[B2GP-PLYP-D3(BJ)//ωB97X-D3(BJ)] the gas-phase dissociative electron attachment e⁻ + CH3CHFCH3 → CH3CFCH3⁻ + H, parent molecule: 2-fluoropropane (remark: not checked against measurements): thermodynamic threshold energy at 0 K = 3.98 eV
[ωB97M-V//ωB97X-D3(BJ)] gas-phase ion-pair formation e⁻ + VEtCl3 → VEtCl2⁺ + Cl⁻ + e⁻ (remark: not checked against measurements): thermodynamic threshold energy at 0 K = 7.93 eV